Simulation summary

Crystal & Symmetry & System & Method & Defect formation energy [eV] \\
\hline
trigonal Ga2Al4N3P3 & P3m1 & neutral N vacancy (V_{N}) (site 1 of 3), 48-atom host supercell, chemical potentials taken from the elemental phases & r²SCAN & 4.28 \\
trigonal ordered ZnSe0.25Te0.75 & P3m1 & neutral Zn vacancy (V_{Zn}) (site 3 of 4), 32-atom host supercell, chemical potentials taken from the elemental phases & PET-OMat-S+D3(BJ) (machine-learned potential) & 1.83 \\